| Compound | Space group | System | Functional | Result |
|---|---|---|---|---|
| SnSc2Te4 | #62 | - | r2SCAN+rVV10 | cell volume per atom 30.1 Å³/atom |
| K2CdN12 | #12 | - | HSE06 | calculated band-gap energy 4.15 eV |
| PbGe3Se4 | #6 | neutral vacancy on the selenium sublattice (V(Se)) | r2SCAN+rVV10 | vacancy-induced change in total magnetic moment 0.00 Bohr magnetons |
| Mn3Sn2 | Pnma | (101) surface | r2SCAN | E_surf 1.00 J/m² |
| CuPbF4 | #140 | - | PBEsol | crystal density 6.57 g cm⁻³ |
| RhTi9Sc8B36 | #166 | (0001)-oriented surface | PBEsol | E_surf 3.31 J/m² |
| Ti3Pb4TeO13 | #160 | - | r2SCAN+U | reaction energy for O2 evolution 3.47 eV per molecule; mass of O2 liberated in step 1 per unit mass of starting material 1.3 % |
| Sn2Ag7Li3 | #69 | - | r2SCAN | magnetic moment per atom 0.00 μ_B/atom |
| Y2AsTe | #166 | - | r2SCAN+rVV10 | formation energy -1.77 eV per atom |
| LiGeTe2 | P-1 | - | HSE06 | calculated smallest direct gap 1.24 eV |
| clinopyroxene zinc metasilicate | #15 | (010)-oriented surface | r2SCAN | semi-local DFT electron affinity (EA) 3.28 eV; semilocal IP 7.49 eV |
| Sr3MoN4 | Pbca | - | r2SCAN | compression modulus 68 GPa |
| Al4Fe3Mn2 | #164 | - | r2SCAN | formation energy of the most stable exchange antisite pair 0.11 eV |
| Ti2PtSi2 | P4/mbm | - | r2SCAN | average vacancy-set energy 1.48 eV |
| LiAu3Ga | P213 | - | r2SCAN | formation energy -0.27 eV per atom |
| GaCuTeSe | #24 | titanium-on-gallium substitution (Ti(Ga)) | r2SCAN+rVV10, against HSE06's band edges | donor level below the CBM 0.73 eV; acceptor ionization energy 1.22 eV; deepest defect energy level (above the VBM or below the CBM, whichever is closer) 0.50 eV |
| InHgAsSe | #160 | - | HSE06 | magnetic moment per atom 0.00 μ_B/atom |
| calcium ferrite-type strontium scandate | - | (101)-oriented surface | PBEsol | E_surf 1.36 J/m² |
| Zn2MgTe2Se | #36 | start: r²SCAN | GW (G0W0@r2SCAN) | calculated band-gap energy 3.13 eV |
| CaPb3 | Pm-3m | - | r2SCAN | crystal density 9.26 g cm⁻³; energy relative to competing phases -49 meV/atom; cohesive energy of the solid 3.04 eV per atom; DOS(E_F) 0.26 per eV per atom |
| Sc6BiS4 | #194 | - | r2SCAN+rVV10 | shear modulus 44 GPa; E 113 GPa |
| Y3CuGe3 | C2/m | - | r2SCAN | cell volume per atom 20.9 Å³/atom |
| hafnium triselenide | #11 | neutral vacancy on the hafnium sublattice (V(Hf)), Hf-rich regime | r2SCAN+rVV10 | energy of formation 6.23 eV |
| TaMo | Pm-3m | (211) surface | r2SCAN+rVV10 | work function Φ 4.07 eV |